Simulation summary

Nb3MoS4Se4 (space group Pm) by PBE+D3(BJ) (remark: doubtful) -> electronic DOS in a window of about ±0.4 eV centered on the Fermi energy 0.576 states/eV per atom
W (space group Im-3m), (111) surface, 7.3 Å film by optB86b-vdW -> electronic DOS in a window of about ±0.2 eV centered on the Fermi energy 0.915 states/eV per atom
Mg2CdZnO4 (space group P3m1), (11-20) surface, 5.1 Å film by SCAN -> conduction band minimum below the vacuum level 3.8 eV
TaMoS₂Te₂ (space group P6̄m2) by GGA-PBE -> electronic DOS in a window of about ±0.4 eV centered on the Fermi energy 0.556 states/eV per atom
corundum-type Ti2O3 (space group R-3c), (0001) surface, 4.6 Å film by GGA-PBEsol -> electronic DOS in a window of about ±0.2 eV centered on the Fermi energy 0.618 states/eV per atom
AgI (space group Fm-3m), (110) surface, 8.5 Å film by GGA-PBEsol -> conduction band minimum below the vacuum level 4.2 eV
ordered In₀.₅Ga₀.₅Se, nanosheet by PBE+D4 (remark: doubtful) -> conduction band minimum below the vacuum level 4.3 eV
MnP-type NiSi (space group Pnma), (100) surface, 12.8 Å film by SevenNet-0 (machine-learned potential) -> surface energy 1.7 J/m^2
chalcopyrite magnesium silicon phosphide(110) (space group I4̄2d), 4.1 Å thin film by r²SCAN -> conduction band minimum below the vacuum level 4.2 eV
InS (space group P63/mmc) by HSE06@PBE -> calculated VBM–CBM gap 1.5 eV [measured: InS (β, orthorhombic, Pnnm): band gap 2.07 eV (indirect)]
In6Ga2Se6TeS, sheet by HSE (remark: doubtful: it includes the strain energy of another functional's geometry) -> mixing energy relative to isostructural In₃GaSe₃S and In₃GaSe₃Te sheets -1.340 meV atom⁻¹
Si₅C₃Ge₂ (space group Cm), Ga dopant on a Si site (site 5 of 5), 6.67% Ga-doped by r²SCAN (remark: doubtful) -> average nearest-neighbor distance at the doped site 1.976 angstrom
NbMoN₂(112̄0) (space group P6̄m2), 7.3 Å thin film by GGA-PBEsol -> electron work function 4.1 eV
ordered Sn₀.₅Ge₀.₅Se₀.₅Te₀.₅ (space group Pmc2₁), nanosheet, 3-layer slab by rev-vdW-DF2 -> average nearest-neighbour interatomic distance 2.721 angstrom, thickness t measured between outermost atomic centres 14.31 angstrom, mean interlayer spacing ⟨d⟩ 5.689 angstrom
Ni₂AsI(112̄0) (space group P6̄m2), 3.7 Å thin film by GGA-PBEsol (remark: doubtful: it includes the strain energy of another functional's geometry) -> surface energy 0.3 J/m^2
ordered Ge₀.₅Sn₂Si₀.₅N₄ (space group Pm) by GGA-PBE -> cell volume per atom 15 A^3/atom
Pt (platinum), thin (111)-oriented layer, thickness t ≈ 14 Å by GGA-PBEsol -> a-axis lattice constant 2.767 angstrom, average nearest-neighbour interatomic distance 2.762 angstrom, thickness t measured between outermost atomic centres 11.30 angstrom
pyrite iron(II) disulfide (space group Pa3̄), Co dopant on a Fe site, 1 of 8 replaced by RPBE (remark: doubtful) -> total spin moment m_s of the cell 0.294 Bohr magnetons, maximum local spin moment 0.159 Bohr magnetons
Fe₂Ni₃Zn (space group Pmmm) by r2SCAN+rVV10 -> electronic DOS in a window of about ±0.4 eV centered on the Fermi energy 0.611 states/eV per atom, spin polarisation of the electronic states near the Fermi level -52.37 %, maximum local spin moment 2.902 Bohr magnetons
Ag₃In(112̄0) (space group P6̄m2), 7.7 Å thin film by r2SCAN+SOC (remark: doubtful: it includes the strain energy of another functional's geometry) -> surface energy 0.7 J/m^2
4H-germanium(0001), H-capped slab of thickness 20.0 Å by HSE -> calculated VBM–CBM gap 0.6 eV
Zr3Si (space group P42/n), (100) surface, 10.9 Å film by GGA-PBEsol -> electron work function 3.6 eV
Sb₂S₃ (antimony sulfide) (space group R3̄m), nanosheet, 3-layer slab by optB88-vdW -> ionization energy 6.1 eV
Sr₂CaF₆ (space group P3̄m1) by LDA -> a-axis lattice constant 3.938 angstrom, c 9.610 angstrom, density 4.237 g/cm3, average nearest-neighbour interatomic distance 2.368 angstrom, minimum interatomic distance 2.281 angstrom